According to r2SCAN+U shifted to the HSE06 gap, ZnFeAs₂O₇ (P2₁/c, no. 14) has a principal index of refraction at λ = 589 nm with vibration direction 47° from c of 1.85, a refractive index at 589 nm for light polarized at 22° to a of 1.89 and a refractive index n along [010] at λ = 589 nm of 1.90. At the r2SCAN shifted to the HSE06 gap level, SrGeV₂O₈ (C2/m, no. 12) shows a RI at 589 nm (along a) of 1.96, a refractive index n along [010] at λ = 589 nm of 1.98 and a n(589 nm, E ⊥ ab) of 2.05. According to r2SCAN+U shifted to the HSE06 gap, MnW(PO₄)₂ (P2₁/m, no. 11) has a refractive index at 589 nm for light polarized at 29° to a of 1.86, a principal index of refraction at λ = 589 nm with vibration direction 32° from c of 1.91 and a refractive index n along [010] at λ = 589 nm of 1.92. According to r2SCAN+U shifted to the HSE06 gap, Co₂P₂O₇·2H₂O (P2₁/c, no. 14) has a refractive index at 589 nm for light polarized at 48° to a of 1.66, a refractive index n along [010] at λ = 589 nm of 1.67 and a principal index of refraction at λ = 589 nm with vibration direction 11° from c of 1.67. According to r2SCAN shifted to the HSE06 gap, Rb₂NaTiOF₅ (I4mm, no. 107) has a refractive index at 589 nm (E ⊥ c) of 1.52 and a refractive index along the c axis at 589 nm of 1.65. At the r2SCAN+rVV10 shifted to the HSE06 gap level, CsPbPuI6 (P312) shows a refractive index at 589 nm (E ⊥ c) of 1.96 and a refractive index along the c axis at 589 nm of 1.94. At the r2SCAN shifted to the HSE06 gap level, bismuth niobate (C2, no. 5) shows a refractive index n along [010] at λ = 589 nm of 2.17, a principal index of refraction at λ = 589 nm with vibration direction 26° from c of 2.18 and a refractive index at 589 nm for light polarized at 47° to a of 2.49. At the r2SCAN+rVV10 shifted to the HSE06 gap level, C₁₀H₁₂AgN₅O₃ (C2/c, no. 15) shows a refractive index at 589 nm for light polarized at 13° to a of 1.69, a refractive index n along [010] at λ = 589 nm of 1.75 and a principal index of refraction at λ = 589 nm with vibration direction 17° from c of 2.02. At the r2SCAN shifted to the HSE06 gap level, FrP3O8 (P-3) shows a refractive index at 589 nm (E ⊥ c) of 1.63 and a refractive index along the c axis at 589 nm of 1.65. According to r2SCAN+U shifted to the HSE06 gap, VPO4 (Cc) has a principal index of refraction at λ = 589 nm with vibration direction 44° from c of 1.87, a refractive index n along [010] at λ = 589 nm of 1.89 and a refractive index at 589 nm for light polarized at 13° to a of 2.05. At the r2SCAN+rVV10 shifted to the HSE06 gap level, C₁₆H₁₂MnN₈ (C2/c, no. 15) shows a refractive index along the c axis at 589 nm of 1.66, a refractive index n along [010] at λ = 589 nm of 1.67 and a n(589 nm) for E ⊥ bc of 1.88. At the r2SCAN+rVV10 shifted to the HSE06 gap level, PbHSe (P2₁/c, no. 14) shows a RI at 589 nm (along a) of 2.65, a refractive index along the c axis at 589 nm of 4.42 and a refractive index n along [010] at λ = 589 nm of 4.44.